When Zr₂VFe₃ [R3̄m] is calculated with MS-B86bl (remark: doubtful), the density of states within about 0.4 eV of the Fermi energy is 0.923 states/eV per atom, the spin polarisation in the vicinity of the Fermi level is 0.27 % and the maximum local spin moment is 1.962 Bohr magnetons.
We ran DFT (PBEsol) on Ga substituting for Au in Ni3AuO [Pm-3m] (1 in 7) and found that its density of states within about 0.4 eV of the Fermi energy is 1.132 states/eV per atom.
When Hf₅NbPd₄Al₆ [Amm2] is calculated with DFT (r2SCAN), the density of states within about 0.4 eV of the Fermi energy is 0.533 states/eV per atom.
We ran DFT (PBEsol) on a neutral Ag vacancy in Ba2SrAg2 [P4/mbm] (30-atom cell) and found that its density of states within about 0.4 eV of the Fermi energy is 0.803 states/eV per atom.
When HfFe₄Al₈ [I4/mmm] is calculated with N12, the density of states within about 0.4 eV of the Fermi energy is 0.563 states/eV per atom, the spin polarisation in the vicinity of the Fermi level is -18.12 % and the maximum local spin moment is 1.196 Bohr magnetons.
We ran hybrid DFT (HSE06) on TaNb₂AlB₈ [P6/mmm] and found that its density of states within about 0.4 eV of the Fermi energy is 0.214 states/eV per atom.
We ran HSEsol on Cu3SbS4 [Pmn21] and found that its density of states within about 0.4 eV of the Fermi energy is 0.027 states/eV per atom.
When Mo₂Re₂S₅Se₃ [Pm] is calculated with DFT (LDA), the density of states within about 0.4 eV of the Fermi energy is 0.417 states/eV per atom.
We ran HSE03 on In7N3P3As [Cm] and found that its density of states within about 0.4 eV of the Fermi energy is 0.029 states/eV per atom.
When HfTiC2 [R3m] is calculated with r2SCAN+rVV10, the density of states within about 0.4 eV of the Fermi energy is 0.139 states/eV per atom.
We ran hybrid DFT (HSE06) on Ni₄AuS₈ [F4̄3m] and found that its density of states within about 0.4 eV of the Fermi energy is 0.393 states/eV per atom.
We ran DFT (r2SCAN) on Ti₆GaSi [P6̄m2] and found that its density of states within about 0.4 eV of the Fermi energy is 0.854 states/eV per atom.
We ran DFT (r2SCAN) on Ca₂Rh₃As [R3̄m] and found that its density of states within about 0.4 eV of the Fermi energy is 0.501 states/eV per atom.
We ran DFT (r2SCAN) on an As atom occupying a Si lattice site in Ti₅Ge₂Si [Fmmm] (site fraction 1/4) and found that its density of states within about 0.4 eV of the Fermi energy is 0.993 states/eV per atom.
When Ba2TiNbO6 [P4/mmm] is calculated with AM05, the density of states within about 0.4 eV of the Fermi energy is 0.205 states/eV per atom.
When neutral antisite Pd on the La sublattice (15-fold site) in La₃Pd [Cmcm] (24-atom host supercell) is calculated with r2SCAN+SOC, the density of states within about 0.4 eV of the Fermi energy is 1.251 states/eV per atom.
We ran hybrid DFT (HSE06) on neutral antisite Pt on the Ta sublattice (site 1 of 2) in TaPt [Pmma] (24-atom host supercell) and found that its density of states within about 0.4 eV of the Fermi energy is 0.457 states/eV per atom.
We ran hybrid DFT (HSE06) on Sb substituting for P (next to 3 Mo and 3 W) in TaW2MoP4 [P3m1] (1 in 16) and found that its density of states within about 0.4 eV of the Fermi energy is 0.335 states/eV per atom.
We ran r2SCAN-L on a Hg atom occupying an Al lattice site in HfNb₂Al₂ [P4/mbm] (site fraction 1/12) and found that its density of states within about 0.4 eV of the Fermi energy is 0.716 states/eV per atom.
We ran HSE12s on Si₄CGe₃ [Pmm2] and found that its density of states within about 0.4 eV of the Fermi energy is 0.032 states/eV per atom.
We ran HISS on a Gd atom occupying a Ti lattice site (6-fold site) in α-Ti₃C₂Si (site fraction 1/24) and found that its density of states within about 0.4 eV of the Fermi energy is 0.244 states/eV per atom, its spin polarisation in the vicinity of the Fermi level is 1.78 %, its net magnetic moment of the simulation cell (spin only) is 8.222 Bohr magnetons and its maximum local spin moment is 6.930 Bohr magnetons.
We ran DFT (LDA) on Sc₄IrBi₂ [C2/c] and found that its density of states within about 0.4 eV of the Fermi energy is 0.724 states/eV per atom.
When an As atom occupying a Se lattice site (site 6 of 7) in Hf₄Se₇Te [P3m1] (site fraction 1/21) is calculated with rev-vdW-DF2, the density of states within about 0.4 eV of the Fermi energy is 0.180 states/eV per atom.
When a Si atom occupying a Ga lattice site (6-fold site) in SrNiGa₃ [I4mm] (dopant: Si, 6.67%) is calculated with MS0, the density of states within about 0.4 eV of the Fermi energy is 0.466 states/eV per atom.
We ran hybrid DFT (HSE06) on Hf₃Zr₃Co₄Si₆ [Amm2] and found that its density of states within about 0.4 eV of the Fermi energy is 0.475 states/eV per atom.
We ran DFT (PBEsol) on Zr substituting for U in UWB4 [Cmmm] (1 in 4) and found that its density of states within about 0.4 eV of the Fermi energy is 0.687 states/eV per atom, its spin polarisation in the vicinity of the Fermi level is 7.03 % and its maximum local spin moment is 0.318 Bohr magnetons.
We ran DFT (r2SCAN) on CrCu₇ [Fm3̄m] and found that its density of states within about 0.4 eV of the Fermi energy is 0.323 states/eV per atom, its spin polarisation in the vicinity of the Fermi level is -9.50 % and its maximum local spin moment is 3.563 Bohr magnetons.
We ran DFT (PBEsol) on a neutral vacancy on the Ru sublattice in YRuZn₂ [I4/mmm] (32-atom host supercell) and found that its density of states within about 0.4 eV of the Fermi energy is 0.408 states/eV per atom.
When a neutral vacancy on the Al sublattice (next to 3 Ga, 2 Ge and 5 W) in W₃GaAl₃Ge₂ [C2] (27-atom host supercell) is calculated with hybrid DFT (HSE06), the density of states within about 0.4 eV of the Fermi energy is 0.195 states/eV per atom.
When trigonal GdH₃ is calculated with DFT (PBEsol), the density of states within about 0.4 eV of the Fermi energy is 0.026 states/eV per atom and the maximum local spin moment is 6.821 Bohr magnetons.
When Cu substituting for Ni (site 1 of 3) in Fe3CoPtNi3 [Fmmm] (8.33% Cu) is calculated with DFT (PBEsol), the density of states within about 0.4 eV of the Fermi energy is 0.926 states/eV per atom, the spin polarisation in the vicinity of the Fermi level is -38.38 %, the net magnetic moment of the simulation cell (spin only) is 46.78 Bohr magnetons and the maximum local spin moment is 2.765 Bohr magnetons.
When RhAl₅ [I4/mcm] is calculated with r2SCAN+SOC, the density of states within about 0.4 eV of the Fermi energy is 0.295 states/eV per atom.